Simulation summary

At the LDA level, LuTaO4 (010) (Pc, no. 7) (d_slab = 15.1 Å) shows an electron affinity of 4.0 eV. According to PBE, the point defect Vac_S^{0} (next to 1 Be) in Cd2Be2S3Te (P3m1, no. 156) (32 atoms per supercell) has a largest shift of a host atom of 0.907 Å.